formula  symmetry  method  result  experiment
LiBaSbS₃  Pbam  HSE06 hybrid DFT  theoretical E_g 2.71 eV  -
CaLa₂N₂  Immm  r2SCAN meta-GGA  principal component of the electric field gradient at the calcium site 4.21 ×10²¹ V/m²; Ca quadrupolar asymmetry parameter η_Q 0.19; absolute value of eQV_zz/h at the calcium nucleus 4.16 MHz; Ca NQR frequency ν_NQR (highest line) 0.888 MHz; principal component of the electric field gradient at the lanthanum site -10.9 ×10²¹ V/m²; La quadrupolar asymmetry parameter η_Q 0.33  -
Rb₃Na₂HgF₉  P3̄m1  r2SCAN meta-GGA  intraband plasma frequency 0.43 eV; rms band velocity at the Fermi level 0.47 ×10⁵ m/s; product of resistivity and mean free path 140 ×10⁻¹⁶ Ω m²; min. plasma freq. 0.32 eV; max. plasma freq. 0.48 eV; resistivity scaling figure of merit ρλ for the best axis 118 ×10⁻¹⁶ Ω m²  -
Pb₈Cd(BO₃)₆  R3̄  r2SCAN meta-GGA  energy above the convex hull 1 meV per atom; cohesive energy per atom 5.30 eV per atom; ρ 6.92 g/cc; ΔE_f with SOC -1.842 eV per atom  density = 7.159 g/cm³ (X-ray density)